First-principles data

1. ScZn2Si (P4/mmm): r²SCAN interband ε2 (3 eV) 15, interband ε2 (5 eV) 9.9